Calculated properties

Within LDA, CsLuTeSe (R3m) is found to have a mean electronic relative permittivity of 6.626, a long-wavelength refractive index (mean over directions) of 2.574 and a birefringence (extraordinary less ordinary index) of -0.287. Ga4Al2As5P (Cm) was studied in r2SCAN, where its mean electronic relative permittivity equals 9.707 and its long-wavelength refractive index (mean over directions) equals 3.116. Within PBEsol, NaPS2 (C2/c) is found to have a mean electronic relative permittivity of 7.148 and a long-wavelength refractive index (mean over directions) of 2.674. Within PBEsol, ordered AlAs0.6Sb0.4 (I-4m2) (remark: doubtful) is found to have a mean electronic relative permittivity of 10.69, a mean lattice thermal conductivity at 300 K of 25.23 W/(m K), a lattice thermal conductivity across the c axis at 300 K of 29.78 W/(m K), a mean lattice thermal conductivity at 300 K with a single isotope of each element of 25.45 W/(m K) and a long-wavelength refractive index (mean over directions) of 3.269. Cd3Mg2SeTe4 (I-4m2) (at 4 GPa) was studied in PBEsol (remark: doubtful), where its mean electronic relative permittivity equals 7.279 and its long-wavelength refractive index (mean over directions) equals 2.698. Ba4N2HBr (R-3m) (-1.5% biaxial strain in the (0001) plane) was studied in PBEsol (remark: doubtful), where its mean electronic relative permittivity equals 6.327 and its long-wavelength refractive index (mean over directions) equals 2.515. B4P2AsSb (P-4m2) was studied in PBEsol (remark: doubtful), where its mean electronic relative permittivity equals 10.32, its mean lattice thermal conductivity at 300 K equals 194.3 W/(m K), its lattice thermal conductivity across the c axis at 300 K equals 237.5 W/(m K), its lattice thermal conductivity along the c axis at 300 K equals 108.0 W/(m K), its mean lattice thermal conductivity at 300 K with a single isotope of each element equals 233.2 W/(m K) and its long-wavelength refractive index (mean over directions) equals 3.212. KLu2NbO6 (C2/m) was studied in r2SCAN, where its mean electronic relative permittivity equals 3.924 and its long-wavelength refractive index (mean over directions) equals 1.981. Within r2SCAN+D4, BaCa2I5Br (Cm) is found to have a mean electronic relative permittivity of 3.297 and a long-wavelength refractive index (mean over directions) of 1.816. Within r2SCAN, MgCdGe2P3As (P1) (uniaxial [010] strain of +4.5%, laterally clamped) (remark: doubtful) is found to have a mean electronic relative permittivity of 10.40 and a long-wavelength refractive index (mean over directions) of 3.225. Within r2SCAN, Ag6TaNbS8 (P-4m2) is found to have a mean electronic relative permittivity of 4.535 and a long-wavelength refractive index (mean over directions) of 2.130. Within PBEsol, BeCd4SeTe4 (Imm2) (remark: doubtful) is found to have a mean electronic relative permittivity of 8.600 and a long-wavelength refractive index (mean over directions) of 2.933. InAlPAs (P3m1) (+3% shear strain between [1-100] and [0001]) was studied in r2SCAN+D4, where its mean electronic relative permittivity equals 8.908 and its long-wavelength refractive index (mean over directions) equals 2.985. BeAg2TiSe4 (I-42m) (in the unit cell of BeAg2TiS4) was studied in PBEsol (remark: doubtful), where its mean electronic relative permittivity equals 11.23 and its long-wavelength refractive index (mean over directions) equals 3.352. Within AM05, BeAl2SiN4 (I-42m) is found to have a mean electronic relative permittivity of 4.594, a long-wavelength refractive index (mean over directions) of 2.143 and a birefringence (extraordinary less ordinary index) of -0.001. Within PBEsol, cubic strontium magnesium molybdenum oxide is found to have a mean electronic relative permittivity of 4.891, a long-wavelength refractive index (mean over directions) of 2.212 and a birefringence (extraordinary less ordinary index) of 0.000. Mg2Ge2P3Sb (C2) was studied in PBEsol (remark: doubtful), where its mean electronic relative permittivity equals 11.64 and its long-wavelength refractive index (mean over directions) equals 3.412. Within PBEsol, Ga3BP3As (Amm2) (in the unit cell of Ga3BP3Sb) (remark: doubtful) is found to have a mean electronic relative permittivity of 12.14 and a long-wavelength refractive index (mean over directions) of 3.485. Within PBEsol+D3(BJ), BaHOCl (P63mc) (on the lattice of BaHOBr) is found to have a mean electronic relative permittivity of 2.703, a long-wavelength refractive index (mean over directions) of 1.644 and a birefringence (extraordinary less ordinary index) of -0.035. Sr2GaPO6 (Fm-3m) was studied in EV93, where its mean electronic relative permittivity equals 4.160, its long-wavelength refractive index (mean over directions) equals 2.040 and its birefringence (extraordinary less ordinary index) equals 0.000. Within r2SCAN+D3(BJ)-ATM, Ba2SrAl2MoO9 (P-3m1) is found to have a mean electronic relative permittivity of 4.677 and a long-wavelength refractive index (mean over directions) of 2.163. MgTiRhIn (F-43m) was studied in PBEsol (remark: doubtful), where its mean electronic relative permittivity equals 25.06 and its long-wavelength refractive index (mean over directions) equals 5.006. Within AM05, NaAg2ScCl6 (R-3) ([1-100] axis strained uniaxially by +2%) is found to have a mean electronic relative permittivity of 3.721 and a long-wavelength refractive index (mean over directions) of 1.929. Within PBEsol, Cs4TlI4Cl (I4) is found to have a mean electronic relative permittivity of 3.137, a long-wavelength refractive index (mean over directions) of 1.771 and a birefringence (extraordinary less ordinary index) of -0.078.